crystal  case  functional  remark  result
gas-phase abstraction reaction of CrO2Cl2 with CH3 to give CrO2Cl and CH3Cl  -  CCSD(T)//ωB97X-D3(BJ)  the same calculation in ωB97M-V missed its lab check on transition metals' reaction enthalpies; a large T1 diagnostic  ΔH_rxn at 298 K -57.2 kJ/mol
ligand-exchange reaction SiH3N(CH3)2(g) + Ga(CH3)3(g) → SiH2(CH3)(N(CH3)2)(g) + GaH(CH3)2(g)  -  r²SCAN-D4//ωB97X-D3(BJ)  not checked against measurements  ΔH_rxn at 298 K -15.2 kJ/mol
gas-phase reaction MoO2F2 + (CH3)2NNH2 → MoO2(CH3N(CH3)NH)F + HF  -  r²SCAN-D4//ωB97X-D3(BJ)  the same calculation in ωB97M-V missed its lab check on transition metals' reaction enthalpies  ΔH_rxn at 298 K 9.4 kJ/mol
gas-phase ligand-exchange reaction WBr5 + Al(CH3)3 → W(CH3)Br4 + Al(CH3)2Br  -  PBE0-D3(BJ)//ωB97X-D3(BJ)  not checked against measurements; strong spin-orbit coupling is left out  ΔH_rxn at 298 K -70.3 kJ/mol
gas-phase protolysis Cu(dmap)2 + HN(CH3)2 → Cu(N(CH3)2)(dmap) + Hdmap  Hdmap: 1-dimethylamino-2-propanol, dmap: 1-dimethylamino-2-propoxide  ωB97M-V//ωB97X-D3(BJ)  this method missed its lab check on transition metals' reaction enthalpies  ΔH_rxn at 298 K 100.0 kJ/mol; Δ_rG(100 °C, 1 bar) 80.9 kJ/mol; Δ_rG(200 °C, 1 bar) 76.3 kJ/mol; Δ_rG(300 °C, 1 bar) 71.6 kJ/mol; Δ_rG(400 °C, 1 bar) 67.1 kJ/mol
protonolysis reaction AlFI2(g) + HI(g) → AlI3(g) + HF(g)  -  PW6B95-D3(BJ)//ωB97X-D3(BJ)  -  ΔH_rxn at 298 K 30.3 kJ/mol
protonolysis reaction ReCl5(g) + CH3OH(g) → Re(CH3O)Cl4(g) + HCl(g)  -  PW6B95-D3(BJ)//ωB97X-D3(BJ)  the same calculation in ωB97M-V missed its lab check on transition metals' reaction enthalpies; strong spin-orbit coupling is left out  ΔH_rxn at 298 K -22.9 kJ/mol
gas-phase ligand-exchange reaction Si(CH2CH3)2(CH3)2 + Zn(C2H5)2 → Si(CH2CH3)3(CH3) + Zn(C2H5)(CH3)  -  r²SCAN-D4//ωB97X-D3(BJ)  not checked against measurements  ΔH_rxn at 298 K -8.1 kJ/mol
gas-phase ligand-exchange reaction RhH2F4 + AlH3 → RhH3F3 + AlH2F  -  PW6B95-D3(BJ)//ωB97X-D3(BJ)  not checked against measurements; a species has a lower, rearranged form; a species is a high-lying quartet, not what would really form  ΔH_rxn at 298 K -315.1 kJ/mol
PtCl2(CO)2 + SiHCl → Pt(SiHCl2)Cl(CO)2 (insertion, gas phase)  -  PBE0-D3(BJ)//ωB97X-D3(BJ)  the same calculation in ωB97M-V missed its lab check on transition metals' reaction enthalpies  ΔH_rxn at 298 K -319.7 kJ/mol
the gas-phase oxidative addition Ru(CO)3 + SiHCl3 → RuH(SiCl3)(CO)3  -  PW6B95-D3(BJ)//ωB97X-D3(BJ)  the same calculation in ωB97M-V missed its lab check on transition metals' reaction enthalpies  ΔH_rxn at 298 K -178.5 kJ/mol
gas-phase protolysis Nb((CH3)3CN)(N(CH3)2)3 + HI → Nb((CH3)3CN)(N(CH3)2)2I + HN(CH3)2  -  PBE0-D3(BJ)//ωB97X-D3(BJ)  the same calculation in ωB97M-V missed its lab check on transition metals' reaction enthalpies  ΔH_rxn at 298 K -104.9 kJ/mol